Al₆NiCu₃Co₂ (space group Pm); MACE-MPA-0 (machine-learned potential); incompressibility: 155 GPa
Sr3VPO8 (space group R3m); PET-OMAD-S (machine-learned potential); incompressibility: 88 GPa
aluminum vanadate (space group C2/m); DFT-PBEsol; incompressibility: 174 GPa
Al₃Cu₂CoZrSc₂ (space group Amm2); PET-OMat-S (machine-learned potential); incompressibility: 103 GPa
Nb₄GeC₂Sb (space group P6̄m2); DFT-PBEsol; incompressibility: 195 GPa
Cu₂TlCsCl₄ (space group I222); DFT-PBEsol; incompressibility: 10 GPa
ZnCu₂Au (space group F222); DFT-r2SCAN; incompressibility: 149 GPa
Sc4PAsBiSb (space group Imma); PET-OMat-S (machine-learned potential); incompressibility: 73 GPa
GaAgSeSO₈ (space group Cm); DFT-r2SCAN (remark: doubtful: the cell is unstable against strain in DFT); incompressibility: 53 GPa
MgAs2 (space group Pna21); MACE-MPA-0 (machine-learned potential); incompressibility: 52 GPa
Al₃NiCo₄ (space group Cmmm); EAM (force field); incompressibility: 137 GPa
Ru2NiAl2 (space group I4mm); DFT-PBEsol; incompressibility: 217 GPa
Sr2ZrMnO6 (space group Fm-3m); MACE-MPA-0 (machine-learned potential) (remark: not the ground state); incompressibility: 148 GPa
Mn₃TaTi₂ (space group P4/mmm); PET-OMat-S (machine-learned potential); incompressibility: 178 GPa
Zn4SeS3 (space group Cm); DFT-r2SCAN; incompressibility: 76 GPa
Pb₂HgMgS₂Se₂ (space group P2/m); DFT-PBEsol; incompressibility: 61 GPa
In8NAs7 (space group R3); PET-OMat-S (machine-learned potential); incompressibility: 50 GPa
dicobalt boride (space group I4/mmm); DFT-r2SCAN (remark: doubtful: the cells may be in different spin or electronic states, so their differences needn't come from the stated change); incompressibility: 244 GPa
TaPd2Au (space group Fmmm); DFT-PBEsol; incompressibility: 232 GPa
Bi₃Ga₃Zr₁₀ (space group P6̄2m); DFT-PBEsol; incompressibility: 114 GPa
BiCu₄Sr₄Sb₃ (space group Imm2); DFT-r2SCAN; incompressibility: 52 GPa
CaLi₂Br₄ (space group C2/m); DFT-PBEsol; incompressibility: 8 GPa
Al₂Cu₂Co (space group I4mm); DFT-PBEsol; incompressibility: 149 GPa
rock-salt indium arsenide; MACE-MPA-0 (machine-learned potential); incompressibility: 63 GPa; vs experiment: bulk modulus 40.6 GPa (6-coordinate, high-pressure phase)